Calculated properties

| Compound | Space group | System | Functional | Result |
|---|---|---|---|---|
| CdPtLi2 | F-43m, #216 | - | DFT (PBEsol) | bulk modulus 75 GPa |
| SnNbPb2O6 | P4/mmm, #123 | at 15 GPa | DFT (PBE) | volume 12.9 Å³ per atom |
| AlNb2C MAX phase | P6_3/mmc, #194 | -0.75% equibiaxial strain in (0001) | PET-OMat-S (machine-learned potential) | energy relative to the unstrained cell 1.203 meV/atom; mean in-plane stress, positive in tension -1.754 GPa |
| Cs3Cl2Br | Immm | - | vdW-DF-cx | lowest optical phonon at the zone centre (negative if imaginary) 39.47 cm⁻¹ |
| wurtz-stannite SnCdLi2S4 | - | +3.6% (001) biaxial strain, out-of-plane dimension fixed | DFT (PBEsol) | electron effective mass 0.25 electron masses |
| CdMnTi2O6 | R3 | +2.4% shear strain between [11-20] and [0001] | PBE+U | magnetic moment 0.50 μB per atom |
| PbSiCSn | P3m1, #156 | - | rev-vdW-DF2 | lattice constant a 3.353 Å; lattice constant c 26.49 Å; density 7.069 g/cm³; mean distance to the nearest neighbour 2.339 Å; shortest distance from Sn to its first shell of neighbours 2.138 Å; longest distance from Sn to its first shell of neighbours 3.640 Å |
| AgNb | P4/nmm, #129 | -0.5% equibiaxial strain in (001) | DFT (PBEsol) | volume 17.3 Å³ per atom |